First-principles data

GaInSeTe2 in a single α-In2Se3-type layer with bottom-up stacking Te, Ga, Se, In, Te (ref. polar phase with the 4-coordinated metal on the bottom, AbCaB stacking with both metals 6-coordinated and the central anion centred, polar-phase lattice constant) was studied in PBEsol (remark: not checked against measurements; the gap closes away from the polar form, so it's sensitive to the k-mesh), where its total energy referenced to the polar state equals 620.26 meV per 5-atom cell.
A P_Se center in zincblende zinc selenide (charge state -1, free-carrier scattering neglected, defect concentration 1 × 10²⁰ cm⁻³) was studied in HSE06 (partly with r²SCAN force constants) + T-matrix and Boltzmann transport (remark: the same calculation in r2SCAN missed its lab check on dopants that give free carriers), where its lattice thermal conductivity at 300 K with defect scattering from the mass difference only equals 16.6 W/m·K.
Within LAK on r²SCAN geometries, a Ga atom (bonded to 4 O; 3.15 Å from the defect) at interstitial H (charge -1; as H on metal; nearest metals Ga at 1.5 Å, Zn at 2.1 Å, Ga at 2.7 Å, Zn at 2.9 Å and Ga at 3.1 Å) in Ga-Zn-O in the amorphous phase (Ga:Zn at. ratio 1:1) (remark: such values missed their lab check; a learned potential made the glass; usually not the lowest form at this charge) is found to have a NQCC C_Q for Ga-71 of -11.0 MHz.
the reaction MoO2(acac)2* → MoO2(acac)* + acac* on Mo(111) (acac: acetylacetonate) was studied in RPBE//rev-vdW-DF2 (remark: no saddle, as the path falls straight to the products), where its Ea along the proposed path (from the adsorbed reactant) equals 0.15 eV.